Simulation summary

Crystal & Space group & Case & Functional & Result \\
\hline
TaRuSi & Ima2 & +2% biaxial strain in the (001) plane & r2SCAN & distance from tantalum to the furthest atom in its first coordination sphere 2.946 Å; strain along the (001) plane normal -1.828 % \\
TaVNbCN₂ & Amm2, No. 38 & +1.5% biaxial strain in the (010) plane & r2SCAN & distance from tantalum to the furthest atom in its first coordination sphere 2.192 Å; strain along the (010) plane normal -0.959 % \\
TaNi₃ & Pmmn, No. 59 & +1.5% uniaxial strain along [001] & PBE & distance from tantalum to the furthest atom in its first coordination sphere 2.671 Å; average transverse strain -0.454 % \\
ordered TaW₀.₅Mo₁.₅ & Amm2, No. 38 & - & r2SCAN & distance from tantalum to the furthest atom in its first coordination sphere 2.794 Å \\
TaVO₅ & Cm, No. 8 & +3% uniaxial strain along [100] & PBEsol & distance from tantalum to the furthest atom in its first coordination sphere 2.166 Å; average transverse strain -1.049 % \\
YScTa₂O₈ & P2, No. 3 & +0.8% biaxial strain in the (001) plane & PBEsol & distance from tantalum to the furthest atom in its first coordination sphere 2.183 Å; strain along the (001) plane normal -0.587 % \\
Ta3VO10 & Pm & -1.5% biaxial strain in the (100) plane & PBEsol & distance from tantalum to the furthest atom in its first coordination sphere 2.195 Å; strain along the (100) plane normal 1.112 % \\
TaNb₂VC₂ & Cm, No. 8 & +3.6% uniaxial strain along [100] & r2SCAN & distance from tantalum to the furthest atom in its first coordination sphere 2.171 Å; average transverse strain -1.131 % \\
Ta₃VN₄O₄ & Cm, No. 8 & -1.5% uniaxial strain along [010] & r2SCAN & distance from tantalum to the furthest atom in its first coordination sphere 2.289 Å; average transverse strain 0.442 % \\
ordered TiV₂Ta₀.₅Nb₀.₅Si₄ & Amm2, No. 38 & -2.4% uniaxial strain along [100] & PBEsol & distance from tantalum to the furthest atom in its first coordination sphere 3.152 Å; average transverse strain 1.113 % \\
ordered HfTa₀.₅Nb₀.₅C₂ & C2/m, No. 12 & -1% biaxial strain in the (001) plane & PBE & distance from tantalum to the furthest atom in its first coordination sphere 2.253 Å; strain along the (001) plane normal 0.493 % \\
Ti₂TaNi₂PdGe₃ & Amm2, No. 38 & +1.5% biaxial strain in the (001) plane & PBEsol & distance from tantalum to the furthest atom in its first coordination sphere 3.273 Å; strain along the (001) plane normal -1.278 % \\